Computed values

| crystal | case | functional | remark | result |
|---|---|---|---|---|
| AlCl₃/F-covered GaN(0001), 3 F per 4 top Ga | intact molecule, surface coverage 0.95 nm^-2 | ωB97M-V//r2SCAN+rVV10 | not checked against measurements; partly dissociated, with a bond stretched by over 18%; the slab has an unscreened polarization field; counts from the monomer, though the vapour can be largely dimers; at best metastable, as a reacted form is lower in r2SCAN+rVV10; a bond of the surface opens | E_slab+ads − E_slab − E_ads,free -3.68 eV |
| amorphous indium zinc oxide with an atomic In:Zn ratio of 1:5 | Zn atom (neighbours O at 1.97, 2.00 and 2.11 Å; nearest metal Zn at 2.48 Å; 1.69 Å from the defect) at an O vacancy (charge +1; the missing O was bonded to 1 In and 3 Zn; nearest metals Zn at 1.7 Å, Zn at 2.3 Å, Zn at 2.4 Å, In at 2.6 Å and Zn at 3.3 Å) | HSE06 on r2SCAN geometries | not checked against measurements; a learned potential made the glass; the isotropic part lacks core polarization; this form is never the stable one in HSE06 | isotropic ⁶⁷Zn hyperfine coupling constant 275 MHz; principal ⁶⁷Zn hyperfine coupling constant of smallest magnitude 264 MHz; intermediate-magnitude ⁶⁷Zn A-tensor principal component 270 MHz; ⁶⁷Zn HFC tensor principal value of greatest magnitude 290 MHz |